GGA-PBEsol predicts that Ti₆Ga₂C (Fm3̄m) (remark: without LO-TO splitting) has a top optical phonon of 643 cm-1.
r2SCAN+D3(BJ) predicts that Hf₂TiSe₄Te₂ (P3m1) (under +2.25% shear between [112̄0] and [0001]) (remark: without LO-TO splitting) has a top optical phonon of 286 cm-1.
EAM (force field) gives B19 TiAu (Pmma) (+1% biaxial strain in the (001) plane) (remark: without LO-TO splitting) a top optical phonon of 207 cm-1.
GGA-PBEsol gives Zr₂S (P6₃/mmc) (+1.5% strain along the [0001] axis, no transverse cell relaxation) (remark: without LO-TO splitting) a top optical phonon of 318 cm-1.
MACE-MPA-0 (machine-learned potential) predicts that FeRhSi2 (P4/mmm) (on the lattice of FeCoSi2) (remark: without LO-TO splitting) has a top optical phonon of 502 cm-1.
rVV10 predicts that Ca₃Tl₃SeS₂Cl₃ (Cm) ([100] axis strained uniaxially by +1%) (remark: without LO-TO splitting) has a top optical phonon of 240 cm-1.
HSE predicts that ZrAgGa₂ (P4/mmm) (remark: without LO-TO splitting) has a top optical phonon of 220 cm-1.
SevenNet-l3i5 (machine-learned potential) predicts that BaMgHg₂Al₂ (P3̄m1) (remark: without LO-TO splitting) has a top optical phonon of 207 cm-1.
MACE-MPA-0 (machine-learned potential) predicts that LuAgO (P4/nmm) (remark: without LO-TO splitting) has a top optical phonon of 498 cm-1.
SevenNet-l3i5 (machine-learned potential) gives CsK₂Ag₂H₅ (C2/m) (using the CsK₂Na₂H₅ cell parameters) (remark: without LO-TO splitting) a top optical phonon of 1384 cm-1.
PET-OMat-S (machine-learned potential) gives TaNbSi2C4 (P3m1) (-3% biaxial strain in the (10-10) plane) (remark: without LO-TO splitting) a top optical phonon of 763 cm-1.
PET-OMat-S (machine-learned potential) gives Pd2Cu3In3 (P-62m) (remark: doubtful: it relaxed to a cell whose proportions differ from the given one's by over 8%; without LO-TO splitting) a top optical phonon of 187 cm-1.
PET-MAD-S 1.6+D3(BJ) (machine-learned potential) predicts that CaZnP (C2/m) (+3% uniaxial strain along [010]) (remark: without LO-TO splitting) has a top optical phonon of 283 cm-1.
MACE-MPA-0+D3(BJ) (machine-learned potential) predicts that ZnTl₂SiP₄ (I4̄2m) (remark: without LO-TO splitting) has a top optical phonon of 399 cm-1.
GGA-PBEsol predicts that Y₂MnRe₃Al₄C₂ (Fmmm) (remark: without LO-TO splitting) has a top optical phonon of 834 cm-1.
r²SCAN predicts that RuPt (P4/mmm) (under +5.4% shear between [100] and [001]) (remark: without LO-TO splitting) has a top optical phonon of 221 cm-1.
r²SCAN gives InGa2AlSb2As2 (Cm) (-1% uniaxial strain along [001]) (remark: without LO-TO splitting) a top optical phonon of 340 cm-1.
SevenNet-l3i5 (machine-learned potential) gives Y₃Mg₂Al (P4/mmm) (remark: without LO-TO splitting) a top optical phonon of 241 cm-1.
MACE-MPA-0 (machine-learned potential) predicts that TiNbP₂ (P3̄m1) (remark: without LO-TO splitting) has a top optical phonon of 371 cm-1.
MACE-MPA-0 (machine-learned potential) gives Ta5Nb (P4/mmm) (remark: without LO-TO splitting) a top optical phonon of 178 cm-1.
MACE-MPA-0 (machine-learned potential) predicts that ordered Ga₀.₆Al₀.₄P₀.₆As₀.₄ (Imm2) (using the In₃Al₂P₃As₂ cell parameters) (remark: without LO-TO splitting) has a top optical phonon of 357 cm-1.
SevenNet-0 (machine-learned potential) predicts that Cu3AsS4 (P-43m) (at 0.5 GPa) (remark: without LO-TO splitting) has a top optical phonon of 280 cm-1.
PET-OMat-S+D3(BJ) (machine-learned potential) predicts that Cs2TeCl4Br2 (I4/mmm) (remark: without LO-TO splitting) has a top optical phonon of 262 cm-1.
r2SCAN+D3(BJ) predicts that ZrSn2S5Se (P3m1) (on the lattice of TiSn2S5Se) (remark: without LO-TO splitting) has a top optical phonon of 375 cm-1.